First-principles data

Task: estimate the r²SCAN+rVV10 result for the (120) surface of Li2CdSiTe4 in Pmn21.
Answer: specific surface energy 0.31 J m-2

Task: estimate the r²SCAN+rVV10 result for the Be₇O₆S(415̄0) surface in R3.
Answer: semilocal ionization energy 7.01 eV and χ (semilocal DFT) 1.20 eV

Task: estimate the HSE06 hybrid DFT result for ZnGa2SnP4 in I-42m.
Answer: calculated smallest direct band-gap energy E_g,dir 2.10 eV, calculated E_g (with SOC) 2.07 eV, D_calc 4.31 g cm⁻³ and E_hull (compound itself excluded from the hull) 8 meV/atom

Q: What does r²SCAN+rVV10 give for the (101) surface of Pt2NiAl in P4/mmm?
A: The electron work function is 4.73 eV.

Q: What does r2SCAN meta-GGA give for Ba₂₂Rb₂Si₈O₃₉ in P4/m?
A: The D_calc is 5.53 g cm⁻³, the E_hull (compound itself excluded from the hull) is 19 meV/atom and the energy of cohesion is 5.82 eV atom⁻¹.

Q: What does r2SCAN meta-GGA give for IrGaPr₂O₆ in P2₁/c?
A: The D_calc is 8.73 g cm⁻³ and the E_hull (compound itself excluded from the hull) is 43 meV/atom.

Q: What does r2SCAN meta-GGA give for Bi₃InY₄As in P4/nmm?
A: The volume is 29.6 Å³ per atom.

Task: estimate the r²SCAN+rVV10 result for SnNbB in Cmcm.
Answer: D_calc 7.72 g cm⁻³, E_hull (compound itself excluded from the hull) 207 meV/atom, energy of cohesion 5.88 eV atom⁻¹ and electronic density of states at the Fermi level N(E_F) 0.45 per eV per atom